DFT results

GGA-PBEsol gives a titanium dopant on a vanadium site in GeTaV [P-62m] (1 in 9) an electronic density of states near the Fermi level (within about 0.4 eV) of 0.776 states/eV per atom, a spin polarization P close to the Fermi level of -6.09 %, a total spin moment ms of the cell of 8.373 μB and a maximum site-projected spin moment of 0.910 μB.
SG4 predicts that C₃N₂Zr₆ [C2/m] has an electronic density of states near the Fermi level (within about 0.4 eV) of 0.311 states/eV per atom.
HSE06 hybrid DFT predicts that an arsenic dopant on a germanium site (next to 2 Ge, 3 Si and 5 W) in Ge₅MoSi₅W₄ [P1] (1 in 10) has an electronic density of states near the Fermi level (within about 0.4 eV) of 0.130 states/eV per atom.
vdW-DF-C09 predicts that an arsenic dopant on an aluminum site in γ-titanium aluminide [P4/mmm] (4.17% As) has an electronic density of states near the Fermi level (within about 0.4 eV) of 0.861 states/eV per atom.
r2SCAN meta-GGA gives a neutral Mg-on-Pt antisite in Mg2Pt6B [Fm-3m] (36-atom cell) an electronic density of states near the Fermi level (within about 0.4 eV) of 0.309 states/eV per atom.
r2SCAN meta-GGA predicts that Al₂La₃O₉Ti [Cmmm] has an electronic density of states near the Fermi level (within about 0.4 eV) of 0.188 states/eV per atom, a spin polarization P close to the Fermi level of 58.13 % and a maximum site-projected spin moment of 0.585 μB.
HSEsol predicts that B₂CoNi [Amm2] has an electronic density of states near the Fermi level (within about 0.4 eV) of 0.301 states/eV per atom.
mBEEF predicts that Mn2TiCrTe6 [R3] has an electronic density of states near the Fermi level (within about 0.4 eV) of 0.475 states/eV per atom, a spin polarization P close to the Fermi level of 13.45 % and a maximum site-projected spin moment of 3.963 μB.
WC predicts that Ga₅InSc₆ [Immm] has an electronic density of states near the Fermi level (within about 0.4 eV) of 0.617 states/eV per atom.
HSEsol predicts that CFeGaMn₂ [P2/m] has an electronic density of states near the Fermi level (within about 0.4 eV) of 0.248 states/eV per atom, a spin polarization P close to the Fermi level of -4.19 % and a maximum site-projected spin moment of 3.383 μB.
vdW-DF gives a cadmium dopant on an aluminum site (site 4 of 7) in Al₁₁Ti₄Zn [P4mm] (9.09% Cd) an electronic density of states near the Fermi level (within about 0.4 eV) of 0.418 states/eV per atom.
AM05 gives Ag₄Mg₈Y [C2/m] an electronic density of states near the Fermi level (within about 0.4 eV) of 0.494 states/eV per atom.
r²SCAN+SOC gives AlN₂RuTi₄ [P-6m2] an electronic density of states near the Fermi level (within about 0.4 eV) of 0.521 states/eV per atom.
GGA-PBEsol gives Ni₂Pt₄TaV [C222] an electronic density of states near the Fermi level (within about 0.4 eV) of 0.742 states/eV per atom, a spin polarization P close to the Fermi level of 7.78 %, a maximum site-projected spin moment of 0.416 μB and a mixing enthalpy with respect to I-4m2 TaPt₂Ni and I-4m2 VPt₂Ni of 7.008 meV per atom.
HSE06 hybrid DFT predicts that a bismuth dopant on a molybdenum site in A15 AlMo₃ [Pm-3n] (8.33% Bi) has an electronic density of states near the Fermi level (within about 0.4 eV) of 0.486 states/eV per atom.
SCAN+rVV10 gives Co₃GeNi₃Si₅ [Pmm2] an electronic density of states near the Fermi level (within about 0.4 eV) of 0.280 states/eV per atom, a spin polarization P close to the Fermi level of -30.85 % and a maximum site-projected spin moment of 0.706 μB.
r2SCAN meta-GGA predicts that a palladium dopant on a manganese site in Cu2Sb-type manganese aluminum germanide (1 in 8) has an electronic density of states near the Fermi level (within about 0.4 eV) of 0.373 states/eV per atom, a spin polarization P close to the Fermi level of 12.77 %, a total spin moment ms of the cell of 17.95 μB and a maximum site-projected spin moment of 2.954 μB.
GGA-PBEsol predicts that a lithium dopant on a magnesium site (next to 12 Mg) in Mg₇Sb [Fm-3m] (1 in 28) has an electronic density of states near the Fermi level (within about 0.4 eV) of 0.408 states/eV per atom.
HSE06 hybrid DFT predicts that a niobium dopant on a titanium site in In₅Ti₂ [P4/mbm] (1 in 8) has an electronic density of states near the Fermi level (within about 0.4 eV) of 0.451 states/eV per atom.
rev-vdW-DF2 predicts that a tantalum dopant on an yttrium site in AlB2-type yttrium diboride [P6/mmm] (1 in 8) has an electronic density of states near the Fermi level (within about 0.4 eV) of 0.277 states/eV per atom.
GGA-PBEsol predicts that a neutral oxygen interstitial in C₄GaTi₈ [I4/m] (26-atom cell) has an electronic density of states near the Fermi level (within about 0.4 eV) of 0.540 states/eV per atom.
r²SCAN+SOC gives a neutral vacancy on the gold sublattice in AuCuMg₄ [I422] (48-atom cell) an electronic density of states near the Fermi level (within about 0.4 eV) of 0.349 states/eV per atom.
r2SCAN meta-GGA predicts that a gadolinium dopant on a lanthanum site (12-fold site) in CuLa₃ [P4/mmm] (1 in 24) has an electronic density of states near the Fermi level (within about 0.4 eV) of 1.234 states/eV per atom, a spin polarization P close to the Fermi level of 0.18 %, a total spin moment ms of the cell of 8.955 μB and a maximum site-projected spin moment of 8.197 μB.
HSE06 hybrid DFT predicts that a neutral vacancy on the ruthenium sublattice (next to 4 Nb and 8 Ru) in CoNbRu₅Ta [P4/mmm] (32-atom cell) has an electronic density of states near the Fermi level (within about 0.4 eV) of 0.806 states/eV per atom.
GFN1-xTB (tight binding) gives a lead dopant on a platinum site in 1T-platinum diselenide (1 in 9) (remark: doubtful: it relaxed to a cell whose proportions differ from the given one's by over 8%) an electronic density of states near the Fermi level (within about 0.4 eV) of 0.366 states/eV per atom.
r2SCAN meta-GGA gives a silver dopant on a ruthenium site (site 2 of 4) in Co₄CuRu₂ [P3m1] (8.33% Ag) an electronic density of states near the Fermi level (within about 0.4 eV) of 0.860 states/eV per atom, a spin polarization P close to the Fermi level of -33.82 %, a total spin moment ms of the cell of 41.48 μB and a maximum site-projected spin moment of 1.938 μB.
r2SCAN meta-GGA predicts that a substitutional beryllium dopant in fcc copper (6.25% Be) has an electronic density of states near the Fermi level (within about 0.4 eV) of 0.288 states/eV per atom.
GGA-PBEsol gives La substituting for Ti in TiCr2 [Fd-3m] (1 in 8) an electronic density of states near the Fermi level (within about 0.4 eV) of 0.817 states/eV per atom.
r²SCAN+D3(BJ) predicts that N₈Sc₅Ti₃ [R-3m] has an electronic density of states near the Fermi level (within about 0.4 eV) of 0.252 states/eV per atom.
GGA-PBEsol predicts that a zinc dopant on a magnesium site (site 3 of 3) in Mg₅Y₃ [Cmmm] (1 in 20) has an electronic density of states near the Fermi level (within about 0.4 eV) of 0.824 states/eV per atom.
r2SCAN meta-GGA predicts that a carbon dopant on a nitrogen site in IrLaNSi [P4/nmm] (1 in 8) has an electronic density of states near the Fermi level (within about 0.4 eV) of 0.298 states/eV per atom.
GGA-PBEsol predicts that Hf₄Ni₉Ti₅ [P31m] has an electronic density of states near the Fermi level (within about 0.4 eV) of 1.038 states/eV per atom, a spin polarization P close to the Fermi level of 3.30 %, a maximum site-projected spin moment of 0.151 μB and a mixing enthalpy with respect to P31m NiTi and P31m NiHf of 3.728 meV per atom.